Calculated properties

SCAN run on LiBiHf2O6 in C2/m (remark: doubtful: it includes the strain energy of another functional's geometry) finished: E_f = -2.8 eV/atom
GGA-PBEsol run on AlZrCN in P4/mmm, -1.5% isotropic strain within the (001) plane (remark: without LO-TO splitting) finished: maximum zone-center phonon frequency (no LO-TO splitting) = 596 cm⁻¹
r²SCAN run on Ti2MoAlC2 in P63mc, -1% biaxial strain in the (11-20) plane finished: volume = 12 Å3/atom
r²SCAN run on rocksalt germanium carbide in Fm-3m, -3% isotropic strain within the (001) plane finished: volume = 10 Å3/atom
MACE-MPA-0 (machine-learned potential) run on Sr2HfTiO6 in C2/m finished: bulk elastic modulus = 164 GPa
PET-OMat-S+D3(BJ) (machine-learned potential) run on YAlSe3 in R-3c finished: volume = 22 Å3/atom
PBEsol+D3(BJ) run on HgZnS2 in Cm, +0.75% isotropic strain within the (010) plane finished: theoretical lowest direct band-gap energy E_dir = 0.640 eV
PW91 run on YAl2N3 in P-3m1 finished: theoretical VBM–CBM gap = 0.7 eV
PBE0@PBE run on KAlGeO4 in P31c, keeping the KAlSiO4 lattice finished: theoretical lowest direct band-gap energy E_dir = 6.577 eV
SevenNet-0 (machine-learned potential) run on PdAl in R-3m finished: bulk elastic modulus = 159 GPa
HSE06 run on SnGe3Se4 in Pm, -3.6% [010] uniaxial strain finished: theoretical VBM–CBM gap = 0.9 eV
GGA-PBE run on YCr4Al8 in I4/mmm finished: volume = 16 Å3/atom
PET-OMat-S (machine-learned potential) run on Pb4ZnSe5 in I4/mmm finished: bulk elastic modulus = 26 GPa
GGA-PBE run on PtCu3Sn4 in P2/m, +2% biaxial strain in the (010) plane, other dimensions held finished: average nearest-neighbour interatomic distance = 2.711 Å, smallest first-neighbour distance of tin = 2.751 Å, maximum first-shell bond length around tin = 2.816 Å
LDA run on Ba2LaFe3O9 in P-3m1, +2% uniaxial strain along [11-20], other dimensions held finished: theoretical VBM–CBM gap = 0.0 eV
PET-MAD-S 1.6 (machine-learned potential) run on Cs2FBr in R-3m finished: lowest optical-branch frequency at the BZ center (negative for an imaginary mode) = 49.88 cm⁻¹
GGA-PBEsol run on HfZrN2 in P-6m2, +2.25% biaxial strain in the (10-10) plane (remark: doubtful) finished: mean Fermi speed = 4.741 10⁵ m/s
GGA-PBE run on scandia in R-3 (remark: doubtful: it includes the strain energy of another functional's geometry) finished: E_f = -3.5 eV/atom [expt.: Sc2O3 (Mn2O3 type, Ia-3): formation enthalpy -3.9563 eV/atom (298 K)]
GGA-PBE run on lead metaantimonate in R3 finished: hole effective mass mh* harmonically averaged over directions = 2.941 mₑ, Hill shear modulus = 20.57 GPa, polycrystalline Young's modulus (Hill) = 53.15 GPa, elastic stiffness coefficient c11 = 65.01 GPa, elastic stiffness coefficient c12 = 39.38 GPa
GGA-PBE run on gallium(II) telluride, 2D form, keeping the GaSe lattice finished: E_vac − E_VBM = 4.5 eV
r²SCAN run on HgZnO2 in Cmmm finished: E_f = -0.9 eV/atom
PET-OMat-S (machine-learned potential) run on CrZr4NbN6 in P-3m1 finished: bulk elastic modulus = 242 GPa
PBE+D3(BJ) run on diphosphorus trisulfide in P21/c finished: theoretical VBM–CBM gap = 1.4 eV
GFN1-xTB (tight binding) run on Mo2SSe3 in P-3m1 (remark: doubtful: it relaxed to a cell whose proportions differ from the given one's by over 8%) finished: me* = 1.03 mₑ
LAK run on Ta3Nb3V2N8 in P3m1, -2.4% isotropic strain within the (0001) plane finished: electronic DOS in a window of about ±0.4 eV centered on the Fermi energy = 0.069 states/eV per atom
GGA-PBEsol run on ZrTaSi4 in F222 finished: volume = 15 Å3/atom
PET-MAD-S 1.6 (machine-learned potential) run on CsCl-type CsBr in Pm-3m finished: volume = 40 Å3/atom
MACE-MPA-0 (machine-learned potential) run on ScGaN2 in R3m finished: volume = 13 Å3/atom
GGA-PBEsol run on NaCl-type barium telluride finished: one-third of the trace of the high-frequency dielectric tensor = 6.350, long-wavelength index of refraction (isotropic average) = 2.520, refractive index difference ne − no = 0.000 [expt.: electronic permittivity 5.3 (rock-salt), refractive index 2.44 (at 589 nm)]
GGA-PBEsol run on niobium(V) oxide in Pmm2, +0.8% isotropic strain within the (010) plane finished: theoretical lowest direct band-gap energy E_dir = 2.079 eV [expt.: unstrained Nb2O5 (orthorhombic, Pbam): band gap 3.5 eV]
PBE+D3(BJ) run on Mo4S4SeTe3 in Cm, +1.6% biaxial strain in the (100) plane finished: maximum first-shell bond length around tellurium = 2.718 Å, out-of-plane strain ε⊥ for the (100) orientation = -0.668 %
MACE-MPA-0 (machine-learned potential) run on RuCo2Si6 in P-3m1 finished: lowest optical-branch frequency at the BZ center (negative for an imaginary mode) = 79.84 cm⁻¹